DFT results

When a top Mg atom (originally bonded to 5 F) carrying 1 CH3COO (the surface has 1 F fewer) on MgF<sub>2</sub>(110) surface (lateral cell area of 1.58 nm²) is calculated with r2SCAN+rVV10, the Mg Bader charge is 1.79 e, the total Bader charge of the ligands is -0.87 e, the Δz(Mg), outward positive is 0.15 Å, the shortest bond length between the Mg atom and the surface is 2.00 Å and the no. of Mg-surface bonds left is 5.